ordered Zr0.9375Ti0.0625Si (Cm, monoclinic), dilute-limit Ti incorporation by DFT (r2SCAN) -> dissolution energy of the dopant -1.30 eV, E_sol(dopant) at the solubility limit 0.28 eV, volume change per dopant atom -5.1 Å³, dopant–vacancy binding energy 0.05 eV
bismuth indium sulfide (Bi3InS6) (R3m, rhombohedral), neutral vacant sulfur site (Va_{S}) by HSE06+D3 -> change in total supercell magnetisation on introducing a vacancy 0.00 Bohr magnetons